Calculated properties

CH3CH2OH on C6H6-precovered Mo(110) (1.7 C6H6/nm²), 1.75 nm² cell | optB88-vdW//rev-vdW-DF2 (remark: the same calculation in rev-vdW-DF2 missed its lab check on clean surfaces) | adsorption energy (negative if bound) -0.81 eV